Computed values

DFT-r2SCAN run on S substituting for Ti at the coincidence interface of C54 TiSi2(001) with Si-terminated 3C-SiC(111), most stable site, one solute atom per 0.59 nm², matched at 3:7 surface cells, rotated by 10.7°, SiC strained by 1.6% and 1%, with a the shortest axis and c the longest (remark: an idealized interface, with no sites tried inside the SiC) finished: distance between the sulfur solute and its closest silicon neighbor = 2.43 Å, distance between the sulfur solute and its closest titanium neighbor = 2.48 Å, distance between the sulfur solute and its closest carbon neighbor = 3.22 Å, Bader partial charge of the S impurity atom = -1.17 e, Voronoi volume of the S solute = 15.4 Å³
DFT-r2SCAN run on sulfur substituting for silicon at the Σ3 (111)[11̄0] symmetric tilt grain boundary in fluorite NiSi₂, most energetically favourable site, 1 impurity atom per 0.88 nm² finished: distance between the sulfur solute and its closest silicon neighbor = 2.23 Å, distance between the sulfur solute and its closest nickel neighbor = 2.37 Å, Bader partial charge of the S impurity atom = -0.90 e, Voronoi volume of the S solute = 18.8 Å³